According to DFT-HSE06, TiPtAl$_{2}$ (P4/mmm) (lattice parameters set to TiNiAl$_{2}$ values) has a theoretical band gap E$_{g}$ of 0.00 eV. At the DD-PBE0 level, Be6TeO5 (P31m) shows a theoretical band gap E$_{g}$ of 4.73 eV. According to optPBE-vdW, SnH$_{4}$ (C2/c) has a theoretical band gap E$_{g}$ of 5.18 eV. According to evGW0@r²SCAN, CsLiMnTe2 (I-4m2) (-0.8% biaxial strain in the (001) plane) (remark: not the ground state) has a theoretical band gap E$_{g}$ of 3.07 eV. At the r²SCAN+rVV10 level, monoclinic NiWO$_{4}$ (under biaxial strain of -2% in the (001) plane) (remark: not the ground state) shows a theoretical band gap E$_{g}$ of 1.46 eV. In the lab, unstrained NiWO4 (wolframite, P2/c) shows a band gap of 2.97 eV. At the N12 level, Ga$_{4}$N$_{2}$PSb (Cm) shows a theoretical band gap E$_{g}$ of 0.00 eV. At the r²SCAN+D3(BJ)-ATM level, CdHg$_{2}$SnTe$_{4}$ (I$\bar{4}$) shows a theoretical band gap E$_{g}$ of 0.41 eV. According to HISS+SOC, PtPdSi (P4/nmm) has a theoretical band gap E$_{g}$ of 0.00 eV. According to BEEF-vdW, LuHBr (R$\bar{3}$m) (lattice parameters set to LuHCl values) has a theoretical band gap E$_{g}$ of 0.00 eV. At the DFT-HSE06 level, α-KHF2 (I4/mcm) shows a theoretical band gap E$_{g}$ of 9.40 eV. According to DFT-PBEsol, Mg$_{2}$GeZn$_{2}$O$_{5}$ (R3m) has a theoretical band gap E$_{g}$ of 0.59 eV. According to DFT-PBEsol, Mg$_{3}$Zn$_{3}$S$_{2}$Te$_{4}$ (P1) has a theoretical band gap E$_{g}$ of 1.17 eV.